## amorphous InGaZnO$_{4}$ quenched at 270 K/ps, 21 non-hydroxyl O atoms (those within 4 Å of the defect) at an O vacancy holding two H (charge +2; as one H on metal and a hydroxyl; the missing O was bonded to 3 Zn; nearest metals Zn at 1.8 Å, Zn at 2.2 Å, Zn at 2.5 Å, Zn at 3.2 Å and In at 3.7 Å)
r²SCAN results
remark: not checked against measurements; a learned potential made the glass; without the cell's charged background, about 0.2 eV higher per unit of positive charge
average initial-state O 1s BE shift vs. the same atoms in the defect-free cell: 0.12 eV